First-principles data

1. Au (Im3̄m), (111) facet, 13.1 Å film: PBE+SOC vacuum work function 4.83 eV [lab value: Au (fcc, Fm-3m): work function = 5.26 eV (single crystal, (111) face)]
2. scheelite-type YVO4 (I41/a), (001) surface, 8.3 Å film: r²SCAN ionization potential (IP) 7.59 eV